First-principles data

## the aqueous cleavage of the Ge-H bond of Ge(SiH3)2(OH)-H (a cluster model of SiGe) by HF2⁻, 3 further explicit waters, etchant at 1 mol/L, direct path with no adduct
LC-ωPBE-D3(BJ)/SMD//B3LYP-D4 results
remark: this method missed its lab check; the change with temperature is unreliable; ωB97M-V's barriers for Ge and SiGe are far above those from measured etch rates
log10 of the Eyring rate per bond in s⁻¹ (80 °C, 1 mol/L of etchant): -6.2

## tantalum(III) nitride in Fm$\bar{3}$m, cubic, random substitution of nitrogen by oxygen, 12% of N sites, equivalent to 5.8 per 100 total lattice sites, no thermal vibrations, isotropic average
r²SCAN + Kubo-Greenwood on PBEsol geometries results
remark: not checked against measurements; over 15% unsure, as the sampled cells differ; may be somewhat high, as the method gives the perfect crystal a resistivity too; the perfect host distorts too; part may come from the host's own distortion; many defects may have changed form on relaxing; a cell changed shape, which a film might not allow; not fully relaxed
residual resistivity: 93.1 μΩ cm
residual resistivity per defect concentration: 16 μΩ cm per % of sites

## amorphous Ga-Zn-O with Ga:Zn = 5:1, Ga atom (bonded to 5 O; 3.13 Å from the defect) at an O vacancy holding one H (charge -1; as H on metal; the missing O was bonded to 3 Ga; nearest metals Ga at 1.6 Å, Ga at 1.8 Å, Ga at 2.1 Å, Ga at 3.4 Å and Ga at 3.4 Å)
HSE06 on r²SCAN geometries results
remark: such values missed their lab check; a learned potential made the glass; metals trap two of the electrons, and in HSE06 such forms are almost never as stable as charge +1
quadrupole coupling C_Q of ⁷¹Ga: 9.0 MHz

## COOH_ads on tungsten (110)
rev-vdW-DF2 results
shortest bond from adsorbate O to surface W: 2.15 Å
shortest bond from adsorbate C to surface W: 2.11 Å
longest O-C bond length within the adsorbate: 1.37 Å
O-H bond length within the adsorbate: 0.98 Å

## O vacancy near the SiO$_2$/4H-SiC(11$\bar{2}$0) interface, 3.0 Å from interface 2 in a-SiO$_2$, coordinated by 2 Si
r²SCAN results
remark: one site in one model; a metastable level in HSE06; the same calculation in HSE06 missed its lab check
transition level above valence band of 4H-SiC (+2/+1): 0.15 eV

## Si–O bond-breaking reaction between H$_3$PO$_4$ and Si(OH)$_3$-OH with participation of H$_3$O⁺ under aqueous conditions, 3 additional explicit water molecules, 1 M preassociated etchant, associative pathway
r²SCAN-D4/SMD//B3LYP-D4 results
remark: this method missed its lab check; the change with temperature is unreliable
log10 of the Eyring rate per bond in s⁻¹ (80 °C, 1 mol/L of preassociated etchant): 4.7
log10 of the Eyring rate per bond in s⁻¹ (160 °C, 1 mol/L of preassociated etchant): 4.3

## rock salt ZnO with Sr on 8.33% of the cation sites, stress-free, one quasi-random Zn44Sr4O48 cell
r²SCAN+rVV10 results
effective coordination number of Zn: 5.4
mean bond length of Zn: 2.114 Å
effective coordination number of Sr: 6.0
mean bond length of Sr: 2.416 Å
effective coordination number of O: 5.3
mean bond length of O: 2.122 Å

## PtAl in P2$_1$3, cubic, complex of one Al atom on an Pt site and one Pt vacancy
r²SCAN + transition-state theory with r²SCAN vibrations results
remark: this method missed its lab check on diffusion in compounds
log10 of the defect's own diffusion coefficient in cm²/s at 300 °C: -24.1